[rev-vdW-DF2] the reaction chd* → cyclo[CH2CHCHCHCHCH]* + H* on Cu(111), chd: 1,3-cyclohexadiene (remark: not checked against measurements): reaction energy with each species adsorbed separately = 0.03 eV
[HSE06-D3(BJ)//r2SCAN+rVV10] H-covered Ge(001)-2×1, reaction H* + H* → H2(g) (recombinative desorption) at facing atoms of two dimer rows (Ge-H and Ge-H), 2.56 nm² cell (remark: not checked against measurements): reaction energy to the separated products = 1.74 eV, ΔE(ads. products), pre-desorption reaction energy = 1.66 eV, energy required to desorb the gaseous product = 0.08 eV
[HSE06-D3(BJ)//r2SCAN+rVV10] clean AlAs(001) with a c(4×4)β surface reconstruction, reaction PH2C(CH3)3(g) → PHC(CH3)3* + H* (dissociative adsorption) at the two atoms of one dimer (bare As and bare As), mid-block dimer, 1.28 nm² cell (remark: not checked against measurements; other bonds change too): E_rxn of the product vs. separated reactants = 0.74 eV
[optB88-vdW//rev-vdW-DF2] elementary step NHN* + * → NH* + N* on Ir(100) (remark: not checked against measurements): reaction energy with each species adsorbed separately = -0.34 eV
[r2SCAN+rVV10//rev-vdW-DF2] reaction Al(C2H5)(Cp)* → Al(C2H5)* + (Cp)* on Al/Cu-terminated η2-CuAl(001) (axes b < c < a) (remark: this method puts whole depositions too far uphill): reaction energy with each species adsorbed separately = -0.30 eV
[r2SCAN+rVV10//rev-vdW-DF2] SiF₂I₂* → SiF₂I* + I* on the Si-terminated (10-11) surface of hexagonal MoSi₂ (remark: not checked against measurements; the surface itself rearranges): reaction energy with each species adsorbed separately = -1.56 eV
[HSE06-D3(BJ)//r2SCAN+rVV10] SiO₂(101) (α-cristobalite, 4.9 single silanols/nm²), reaction Zn-O-H* + SiCl4 → Zn-O-SiCl3* + HCl (next cycle's ligand exchange; following O-H* + ZnMe2 → O-ZnMe* + CH4 and then O-ZnMe* + H2O → O-Zn(OH)* + CH4; the grafted Zn is bonded to one O and one OH of the surface), 1.63 nm² supercell (remark: not checked against measurements; other bonds change too): energy of the separated products relative to the separated reactants = -0.70 eV, net energy change for adsorption plus surface reaction, starting from separated reactants and excluding product desorption = -0.87 eV, ΔE_des (gaseous product) = 0.17 eV
[r2SCAN+rVV10//rev-vdW-DF2] cleavage of SiH₂I₂* into SiH₂I* and I* on NiSi(111) with Ni/Si termination and 5.2 preadsorbed I per nm², surface cell area 1.16 nm² (remark: not checked against measurements; it may split as it lands; the layer rearranges into a higher form than its reference, and a lower one may exist; an adsorbed state may be short-lived): reaction energy with each species adsorbed separately = 0.21 eV
[optB88-vdW//rev-vdW-DF2] reaction SiH2I2* → SiHI2* + H* on Si-terminated PtSi(011) (axes b < a < c) precovered with 3.8 CH3 per nm², surface cell area 1.58 nm² (remark: not checked against measurements): reaction energy with each species adsorbed separately = -1.29 eV
[r2SCAN+rVV10//rev-vdW-DF2] the reaction CCHCHCHCC* → CCCHCHCC* + H* on Rh(100) (remark: not checked against measurements): reaction energy with each species adsorbed separately = -0.34 eV
[r2SCAN on r2SCAN+rVV10 geometries] amorphous SrTiO₃ network, reaction Ti-O + HCl → Ti-Cl + H-O of one molecule with one Ti-O bond, lowest-lying among such bonds considered (remark: the same calculation in r2SCAN+rVV10 missed its lab check on reaction energies; a learned potential made the glass; the search is unsure in glasses with a metal; the attacked bond doesn't fully break; includes a lasting rearrangement of the glass): reaction energy relative to the gas-phase molecule and the pristine glass (negative = exothermic) = -1.19 eV
[r2SCAN+rVV10//rev-vdW-DF2] CH₃C(CH₂)CH₃* → CH₃C(CH)CH₃* + H* on the Si-terminated Mo₅Si₃(110) surface (remark: not checked against measurements): reaction energy with each species adsorbed separately = 0.17 eV
[r2SCAN+rVV10] fluorinated rutile SnO₂ (110) facet with 9.3 × 10¹⁴ F atoms/cm², ligand transfer F* + Sn(acac)2 → acac* + SnF(acac), which hands acac to a top Sn atom (originally bonded to 5 O and 1 F), 1.29 nm² surface cell (remark: not checked against measurements; sensitive to the slab's thickness): net reaction energy including product desorption, relative to the separated reactants = -0.18 eV, energy change from the separated reactants to the products as adsorbed, desorption not included = -1.39 eV, E_des(product) = 1.20 eV
[r2SCAN+rVV10] amorphous Nb₂O₅ network, reaction Nb-O + HF → Nb-F + H-O of one molecule with one Nb-O bond, a single typical 1.83 Å bond between the attacked Nb (bound to 5 O) and the leaving O (bound to 2 Nb, bond angle 136°) (remark: this method missed its lab check on reaction energies; a learned potential made the glass; other bonds change too; the search is unsure in glasses with a metal; the attacked bond doesn't fully break): reaction energy relative to the gas-phase molecule and the pristine glass (negative = exothermic) = -0.53 eV
[RPBE//rev-vdW-DF2] CH₂C(CH)CH₂* → CH₂C(C)CH₂* + H* on the Al-terminated NiAl(100) surface (remark: not checked against measurements): reaction energy with each species adsorbed separately = 0.50 eV
[r2SCAN+rVV10] a-Si₃N₄ surface at coverages of 4.3 nm⁻² for NH₂ and 4.3 nm⁻² for NH, etch step (*N)2(*NH)Si(OH) + H2O(g) + H2O(g) → (*N)(*NH)Si(OH)2 + *NH + H2O(g) (H2O breaking the Si-N back bond (to *N), with a second H2O as the proton's relay), fourfold-coordinated Si, initially 1.64 Å from O and 1.71/1.79/1.86 Å from its N neighbors, 1.86 Å bond dissociates, 1.16 nm² simulation cell (remark: not checked against measurements; its edge-sharing tetrahedra may be unusually reactive; one patch of a glass that a learned potential made; one site of one small amorphous model; the surface is metastable, as it has a lower form): energy of the separated products relative to the separated reactants = -1.88 eV
[r2SCAN+rVV10//rev-vdW-DF2] the reaction CoH(PF3)3* → Co(PF3)3* + H* on Co/Si-terminated CoSi2(110) (remark: this method puts whole depositions too far uphill): reaction energy with each species adsorbed separately = -0.29 eV
[RPBE//rev-vdW-DF2] the reaction CO* → C* + O* on Ni-terminated δ-Ni2Si(100) (axes b < a < c) precovered with 5.7 CO per nm², 1.05 nm² cell (remark: not checked against measurements): reaction energy with each species adsorbed separately = 1.89 eV
[RPBE//r2SCAN+rVV10] Si(100)-(2×1), with one F on each dimer atom, etch step (*Si)2(*SiF)SiF + F(g) → (*Si)2SiF2 + *SiF• (F• breaking the Si-Si dimer bond; biaxially strained by +2%), 1.23 nm² cell (remark: not checked against measurements): reaction energy with the separated reactants as the zero of energy = -3.65 eV
[ωB97M-V//r2SCAN+rVV10] hydroxylated bixbyite In₂O₃(111) with 3.4 bridging OH/nm², reaction OH* + HCOOH → O2CH* + H2O (surface group's replacement), 1.78 nm² surface cell (remark: not checked against measurements): reaction energy from separated reactants to separated products, best site found = -0.98 eV
[optB88-vdW//rev-vdW-DF2] elementary step SiH₂(CH₃)₂* + * → SiH(CH₃)₂* + H* on Ni(111) (remark: not checked against measurements): reaction energy with each species adsorbed separately = -1.56 eV
[r2SCAN+rVV10] otherwise passivated Si(001)-(2×1):H surface, reaction Br* + H* → HBr(g) (recombinative desorption) at facing atoms of two dimer rows (Si-Br and Ge-H), 2.36 nm² supercell (remark: not checked against measurements): reaction energy to the separated products = 2.98 eV
[r2SCAN+rVV10//rev-vdW-DF2] reaction Ni(CH2CHCH2)(Cp)* → Ni(CH2CHCH2)* + (Cp)* on Al-terminated Ni2Al3(10-11) (remark: this method puts whole depositions too far uphill): reaction energy with each species adsorbed separately = -2.86 eV
[r2SCAN+rVV10] RuAl(110) at a terrace Cl density of 4.0 per nm², etch step *RuCl + *Cl → RuCl2(g) (the Ru is an adatom, and takes Cl from the terrace), 1.00 nm² surface cell (remark: not checked against measurements; its electronic state is in doubt; r2SCAN+rVV10's magnetism here may be an artefact): energy of reaction forming the adsorbed product, lowest-energy structure found = 0.28 eV
[optB88-vdW//rev-vdW-DF2] the reaction H2O* → OH* + H* on Mo(110) precovered with 5.3 Cl per nm², 1.12 nm² cell (remark: not checked against measurements): reaction energy with each species adsorbed separately = -1.05 eV
[RPBE//rev-vdW-DF2] SiBr₂CH₃* ⟶ SiBrCH₃* + Br* on the Si-terminated ZrSi₂(021) surface (c < a < b) (remark: not checked against measurements): reaction energy with each species adsorbed separately = -0.67 eV
[r2SCAN on r2SCAN+rVV10 geometries] amorphous La₂Hf₂O₇ network, reaction La-O + HCl → La-Cl + H-O of one molecule with one La-O bond, 2 typical bonds, averaged (remark: the same calculation in r2SCAN+rVV10 missed its lab check on reaction energies; a learned potential made the glass; the search is unsure in glasses with a metal; at some sites the attacked bond doesn't fully break; at some sites it includes a lasting rearrangement of the glass): reaction energy relative to the gas-phase molecule and the pristine glass (negative = exothermic) = -0.30 eV
[r2SCAN+rVV10] fivefold-coordinated site on the α-AlF₃ (01-12) surface, ligand transfer F* + SiBr4 → Br* + SiFBr3, which hands Br to a top Al atom (originally bonded to 5 F), 1.92 nm² surface cell (remark: not checked against measurements; the ligand ends on another atom): E(separated products) − E(most strongly bound state found) = 1.08 eV
[rev-vdW-DF2] the reaction N(CH3)2* → CH3NCH2* + H* on Si-terminated Mo3Si(110) precovered with 11.8 Si per nm², 1.35 nm² cell (remark: not checked against measurements; the surface itself rearranges): reaction energy with each species adsorbed separately = 0.06 eV
[RPBE//r2SCAN+rVV10] uncovered Ta(110) surface, reaction F* + BF2* → BF3 (ligand's removal by a reducing agent's fragment; following BF3 → BF2* + F*; the grafted B is bonded to three Ta of the surface), 1.23 nm² surface cell (remark: not checked against measurements): reaction energy to the separated products = 0.61 eV, ΔE(ads. products), pre-desorption reaction energy = 0.52 eV, energy required to desorb the gaseous product = 0.09 eV
[RPBE//rev-vdW-DF2] the reaction Pt(cod)* → Pt(cyclo[CH2CH2CHCHCH2CHCHCH])* + H* on Pt(111), cod: 1,5-cyclooctadiene (remark: this method puts whole depositions too far uphill): reaction energy with each species adsorbed separately = 0.87 eV
[r2SCAN+rVV10//rev-vdW-DF2] reaction Hf(MeCp)(CH3)* → Hf(CH3)* + (MeCp)* on Hf/N-terminated HfN(100) (remark: this method puts whole depositions too far uphill): reaction energy with each species adsorbed separately = 1.24 eV